HSE gives a substitutional Mo impurity at the Ga site in monoclinic Ga2O3 (charge +1, spin 1, on the Ga site with 6 O at a mean 2.00 Å, about C1 symmetry, nucleus: Ga with 6 O at 1.92 to 2.12 Å, 3.12 Å from the atom with the most spin) a quadrupole coupling eQVzz/h of ⁶⁹Ga of 10.1 MHz, a field-gradient asymmetry η of 0.16, a net spin on the atom (in its Voronoi cell) of 0.009 electrons, a net s spin on the atom (in its PAW sphere) of 0.007 electrons, a net p spin on the atom (in its PAW sphere) of 0.003 electrons and a net d spin on the atom (in its PAW sphere) of 0.001 electrons.
PBEsol ΔSCF on r²SCAN geometries predicts that F on Te's site next to a vacancy of Cd in zinc-blende CdTe (F-43m) (charge -1, atom: Te with 3 Cd at 2.77 to 2.79 Å, 2.5 Å from the defect) (remark: such values missed their lab check, which had only other elements) has a core-level Te 3d binding-energy shift (relative to the perfect crystal) of -0.67 eV.
DD-r²SCAN gives the S–vacancy complex (S_C–V_Si) in 4H-SiC (lowest-energy configuration for each charge state) (remark: the spin is unsure; not checked against measurements) a relaxation volume (charge 0) of 7.7 Å³, a slope of the formation energy with tensile biaxial strain in the (001) plane (charge 0) of -225 meV/% and a slope of the formation energy with tensile strain under uniaxial stress along [100] (charge 0) of -90 meV/%.
r²SCAN+rVV10//rev-vdW-DF2 predicts that the reaction cyclo[CH2CH2CHCHCHCHCHCH]* → cyclo[CH2CHCHCHCHCHCHCH]* + H* on Al/Cu-terminated η2-CuAl(001) (axes b < c < a) (remark: not checked against measurements) has a reaction energy (each species adsorbed separately) of 0.48 eV.
rev-vdW-DF2 gives the reaction Ti(C6H6)2* → Ti(cyclo[CCHCHCHCHCH])(C6H6)* + H* on N/Ti-terminated TiN(100) (remark: this method missed its lab check; the barrier may be too low, as DFT didn't follow the whole path) an activation barrier from the adsorbed reactant of 1.03 eV and an energy of the transition state relative to the gas-phase reactant of 0.10 eV.
r²SCAN predicts that interstitial Cl in cubic RuTi (Pm-3m) (ground-state configuration, Cl adjacent to 2 Ru and 4 Ti) (remark: rough, from a coarse k-mesh) has a relaxation volume of 21.6 Å³.
HSE gives a C dangling bond (backed by three Si) with added SH near the interface of Al2O3 on 4H-SiC(0001) (at a depth of 1.1 Å in 4H-SiC, measured from interface 2 between its C face (000-1) and Al2O3) (remark: one site in one model; shallow levels aren't counted; a lower structure may be missing; the passivant also bonds to other atoms; the passivant doesn't stay bonded at the defect; the defect moves or rebonds away from this site; a nearby site is lower; a lower state of another sort isn't counted; its depth differs with its charge) a stable charge with the Fermi level at the VBM of 4H-SiC of 0.00 e and a stable charge with the Fermi level at the CBM of 4H-SiC of -2 e.
GGA-PBEsol gives the band of the C-C stretch of CH2 bonded to C and Si (mixed with the C-C stretch of CH3 bonded to C; rock of CH3 bonded to C; the lower in wavenumber of 2 such; one mode per cell) at the reacting site after the step O-H* + Si(nPr)Cl3 → O-Si(nPr)Cl2* + HCl on OH-terminated α-Al2O3(0001) with 15.3 bridging OH nm⁻² (1.4 nm² supercell) (remark: such values missed their lab check in r2SCAN+rVV10; the product may have lower forms) a harmonic wavenumber of 886 cm-1.
HISS predicts that an S vacancy complexed with NH near the amorphous HfO2/monolayer MoS2 interface (defect depth 1.5 Å from interface 1, host monolayer MoS2) (remark: one site in one model; the passivant doesn't stay bonded at the defect; includes a wider rearrangement of the stack; not checked against measurements) has a binding energy (positive if bound) relative to a free NH radical (charge +1 before and after) of 6.88 eV, a binding energy (positive if bound) relative to a free NH radical (charge 0 before and after) of 6.49 eV, a binding energy (positive if bound) relative to a free NH radical (Fermi level at the VBM of monolayer MoS2) of 6.96 eV, a binding energy (positive if bound) relative to a free NH radical (Fermi level at mid-gap of monolayer MoS2) of 6.49 eV and a binding energy (positive if bound) relative to a free NH radical (Fermi level at the CBM of monolayer MoS2) of 5.29 eV.
GGA-PBEsol gives a sulfur adatom on palladium (111) (remark: not checked against measurements) an adsorption energy from the free atom (negative if bound) of -5.676 eV.
GGA-PBEsol predicts that diffusion of the interstitial O along the Σ7 (321)[-111] symmetric tilt grain boundary in CsCl-type RuAl (remark: not checked against measurements) has a segregation energy from the same defect in bulk RuAl (negative if bound) of -1.03 eV.
r²SCAN gives an O atom (bonded to 3 In and 1 Zn; 2.98 Å from the defect) at interstitial H (charge +1; as a hydroxyl; nearest metals In at 2.6 Å, Ga at 2.7 Å, In at 2.7 Å, In at 3.3 Å and In at 3.4 Å) in amorphous In-Ga-Zn oxide (In:Ga:Zn = 10:1:1) (remark: not checked against measurements; a learned potential made the glass; includes a lasting rearrangement of the glass; without the cell's charged background, about 0.2 eV higher per unit of positive charge; with the core hole its sign may differ) an initial-state O 1s binding-energy shift (relative to its element's mean in the defect-free film) of -0.28 eV and an initial-state O 1s binding-energy shift (relative to the same atom without the defect) of -0.03 eV.
rev-vdW-DF2 predicts that solid Cr(C7H5F3)(CO)3 (C7H5F3 has SMILES FC(F)(F)c1ccccc1) (P21/c molecular crystal with 4 formula units in the primitive unit cell) has a density of 1.853 g/cm³, a lattice constant along the unique axis of 11.450 Å and a lowest optical phonon wavenumber at Γ of 24 cm-1.
one-shot HSE06 on r²SCAN+rVV10 orbitals and geometries predicts that a substrate-free (100) slab of 6 cation planes cut from body-centered tetragonal AlN (space group P42/mnm) (2×1 slab supercell, top and bottom each binding 2 H2O per 33 Å² cell, (hkl) in the 5.3 × 5.3 × 3.1 Å setting) (remark: the same calculation in r2SCAN+rVV10 missed its lab check) has a surface energy (mean of both faces, relative to the crystal and free H2O at 0 K) of -0.9 J/m2 and an energy change from the bare film (per H2O taken up, negative if favorable) of -2.573 eV.
harmonic transition-state theory on rev-vdW-DF2 predicts that the reaction Hf(CH3)(Cp)* → Hf(Cp)* + CH3* on Si-terminated HfSi(210) (axes b < c < a) (remark: this method missed its lab check on barriers) has a log10 of the forward rate constant in s⁻¹ (200 °C) of -1.8, a log10 of the forward rate constant in s⁻¹ (300 °C) of 0.8, a log10 of the forward rate constant in s⁻¹ (400 °C) of 2.6 and a log10 of the backward rate constant in s⁻¹ (300 °C, per site at unit coverages) of 9.7.
PBE0-D3(BJ)//ωB97X-D3(BJ) gives gaseous MoHCpCl2 (remark: the singlet is spin-contaminated, so the true gap may be twice this) an energy of the singlet relative to the triplet of 10.2 kJ/mol.
r²SCAN+rVV10 gives the band of the bend of CH bonded to two C, Ir and Pt (mixed with the C-C stretch of CH bonded to two C and Pt; C-C stretch of CH2 bonded to C and Ir; the 3rd highest in wavenumber of 5 such; one mode per cell) at the reacting site after the step Pt(MeCp)Me3 → C9H15Pt* + H* (Pt(MeCp)Me3 dissociates at a C-H bond of the ring's methyl) on clean (111) surface of iridium (1.0 nm² supercell) (remark: the product may have lower forms) a share of the named motion in the band of 42 %.
LAK on r²SCAN geometries predicts that an In atom (with a share of the trapped electrons; neighbours O at 2.07, 2.22, 2.23 and 2.34 Å; H at 1.70 Å; nearest metal Ga at 2.88 Å; 1.7 Å from the defect) at an O vacancy with one H 2.3 Å away (charge -1; as H on metal; the missing O was bonded to 4 In; the metals nearest to the vacant site are Ga at 1.6 Å, In at 2.2 Å, In at 2.3 Å, In at 2.6 Å and In at 3.7 Å) in non-crystalline In-Ga oxide of metal composition In:Ga = 3:1 (remark: such values missed their lab check, which had only other elements; a learned potential made the glass; it may ionize in a larger cell; metals trap two of the electrons, and in HSE06 such forms are almost never as stable as charge +1) has a quadrupole coupling C_Q of ¹¹⁵In of -495 MHz and a field-gradient asymmetry η of 0.45.
r²SCAN ΔSCF on r²SCAN+rVV10 geometries predicts that an F atom (bonded to Xe, and to Zr of the surface) of intact adsorbed XeF2 on hydroxylated m-ZrO2(-111) slab with 4.5 bridge-bonded OH per nm² of surface (surface coverage 0.75 nm⁻²) (remark: not checked against measurements; at best metastable, as a reacted form is lower; less sure, as electrons probably drifted into a level that the hole pulls down) has a core-level F 1s binding-energy shift (relative to F bonded to Xe in gaseous XeF2) of -1.46 eV and a final-state (screening) part of the F 1s shift (relative to F bonded to Xe in gaseous XeF2) of -1.96 eV.
r²SCAN predicts that Au on Ga's site at the Ga core of the 90° Shockley partial in cubic GaAs (F-43m) (Burgers vector 1/6⟨112⟩, line along ⟨110⟩, glide plane (111), core structure: glide set, with the double-period reconstruction, one defect per 16.0 Å of line) (remark: this method missed its lab check in Si) has a binding energy to the dislocation (positive if they attract, Fermi level 0.21 eV above the valence band) of 1.68 eV and a binding energy to the dislocation (positive if they attract, Fermi level 0.82 eV above the valence band) of 0.71 eV.
HSE06-D3(BJ)//r²SCAN+rVV10 predicts that the reaction OH* + tBuOH → OtBu* + H2O (surface group's replacement) on hydroxylated bixbyite In2O3(111), with 3.4 bridging OH per nm² (1.78 nm² cell) (remark: not checked against measurements; the product isn't quite the equation's) has a reaction energy (from the separated reactants to the separated products) of -0.40 eV, a reaction energy (from the separated reactants to the adsorbed products, before desorption) of -1.06 eV and a desorption energy of the gaseous product of 0.66 eV.
r²SCAN with a full core hole gives an O atom (neighbours Ga at 1.85 Å (which has 4 O), Zn at 1.94 Å (4 O), In at 2.14 Å (6 O)) in amorphous phase of In-Ga-Zn-O with 5:1:6 cation stoichiometry (sample 7, generated by quenching, no defect introduced, smeared by 1 eV, energy axis anchored to the peak position measured for ZnO) (remark: such values missed their lab check; a learned potential made the glass) an onset of the O K-edge absorption (where the cross-section reaches 0.25 Mb) of 532.16 eV, a centroid of the O K-edge absorption (over 528 to 548 eV) of 538.51 eV, a peak energy of the O K-edge absorption (1st of 2 peaks) of 534.1 eV and a peak energy of the O K-edge absorption (2nd of 2 peaks) of 537.5 eV.
PBEsol on HSE06 geometries predicts that the S–S complex (S_Si–S_Si) in diamond cubic Si (Fd-3m) (charge +1, spin 1/2, about D3d symmetry, nucleus: Si with 4 Si at 2.35 to 2.37 Å, 5.91 Å from the atom with the most spin, mean of 12 alike) (remark: probably depends on the cell's size; sensitive to the k-mesh; the isotropic part lacks core polarization) has an isotropic ²⁹Si hyperfine coupling a of -10.4 MHz and an axial ²⁹Si hyperfine coupling b (A∥ = a + 2b) of -0.30 MHz.
GGA-PBEsol predicts that polar orthorhombic (Pca21) HfO2 with Y on 6.25% of the cation sites and compensating vacancies on 1.56% of the O sites (clamped to the polar phase's (001) plane at 0% biaxial strain, in its own lowest orientation, one quasi-random Hf30Y2O63 cell) (remark: not checked against measurements) has an energy relative to the polar Pca21 film of 0.0 meV per formula unit.
HSE06 on r²SCAN geometries gives an O atom (bonded to 3 Ga and 1 Zn; to 2 Ga and 1 Zn without the defect; 2.95 Å from the defect) at interstitial H (charge -1; as a hydroxyl; nearest metals Ga at 2.5 Å, Ga at 2.5 Å, Ga at 2.5 Å, Zn at 2.6 Å and Ga at 3.2 Å) in amorphous Ga-Zn oxide (Ga:Zn = 5:1) (remark: such values missed their lab check; a learned potential made the glass; metals trap two of the electrons) a quadrupole coupling C_Q of ¹⁷O of -2.79 MHz.
PBEsol on r²SCAN geometries predicts that a substitutional Sn impurity at the Al site in cubic Mo3Al (Pm-3n) (remark: not checked against measurements) has a solution energy (against bulk Sn and bulk Al) of 1.08 eV.
r²SCAN predicts that an In atom (bonded to 5 O; 2.85 Å from the defect) at interstitial H (charge -1; as a hydroxyl; nearest metals Zn at 2.5 Å, In at 2.8 Å, In at 3.0 Å, In at 3.1 Å and Zn at 3.2 Å) in amorphous phase of In-Ga-Zn-O with 2:1:2 cation stoichiometry (remark: not checked against measurements; a learned potential made the glass; metals trap two of the electrons, and in HSE06 such forms are almost never as stable as charge +1; without the cell's charged background, about 0.2 eV higher per unit of positive charge; with the core hole its sign may differ) has an initial-state In 1s binding-energy shift (relative to its element's mean in the defect-free film) of -0.09 eV and an initial-state In 1s binding-energy shift (relative to the same atom without the defect) of 0.15 eV.
optB88-vdW//rev-vdW-DF2 gives hydrogen adatom on Si-terminated MoSi2(112) (tetragonal) bearing 7.3 preadsorbed hydrogen atoms per square nanometre (1.65 nm² surface supercell) (remark: the same calculation in rev-vdW-DF2 missed its lab check on clean surfaces) a formation energy (against H2(g)) of -0.26 eV.
r²SCAN gives the (01-12) surface of hexagonal IrAl3 (P6_3/mmc) (structure type: Na3As, slab: 16.0 Å, cell: 1×1 (relaxed), plane spacing at cut: 0.89 Å, termination: Ir + Al on both sides, site: Al, depth below outermost atom: 0.50 Å) an outward displacement from the bulk site of 0.24 Å, a lateral displacement from the bulk site of 0.35 Å, a Bader charge of 1.81 e and a shortest Al-Ir distance of 2.426 Å.
ωB97M-V/SMD//B3LYP-D4 gives the aqueous cleavage of the Si-H bond of Si-H on the dimer of a nine-atom cage cut from Si(100) and capped with H (a cluster model of silicon) by HF with H3O⁺ (3 further explicit waters, etchant at 1 mol/L, its parts already together, direct path with no adduct) (remark: this method missed its lab check) a gas-phase electronic part of the Gibbs energy barrier at 25 °C of 106.4 kJ/mol, a continuum solvation part of the Gibbs energy barrier at 25 °C of -24.8 kJ/mol, a zero-point part of the Gibbs energy barrier at 25 °C of 1.7 kJ/mol, a thermal enthalpy part of the Gibbs energy barrier at 25 °C of 2.5 kJ/mol and an entropic (-TΔS) part of the Gibbs energy barrier at 25 °C of 51.7 kJ/mol.
LAK on r²SCAN geometries gives an O atom (bonded to 3 Ga; to 2 Ga and 1 Zn without the defect; 2.01 Å from the defect) at an O vacancy (charge +2; the missing O was bonded to 2 Ga and 1 Zn; nearest metals Ga at 1.9 Å, Zn at 2.1 Å, Ga at 2.6 Å, Ga at 3.2 Å and Zn at 3.3 Å) in amorphous phase of In-Ga-Zn-O with 1:3:2 cation stoichiometry (remark: such values missed their lab check; a learned potential made the glass) a quadrupole coupling C_Q of ¹⁷O of 5.68 MHz.
DD-PBE0 on HSE06 geometries gives the Al–Sc complex (Al_Zr–Sc_Hf) in HfZrO4 (Pc) (polar orthorhombic phase, Hf and Zr in alternate (001) planes, charge -1, spin 1/2, about C1 symmetry, nucleus: Al with 6 O at 1.92 to 2.00 Å, part of the defect, 1.94 Å from the atom with the most spin) (remark: this charge is never the stable one; the isotropic part lacks core polarization) an isotropic ²⁷Al hyperfine coupling a of -25.0 MHz and an axial ²⁷Al hyperfine coupling b (A∥ = a + 2b) of 1.02 MHz.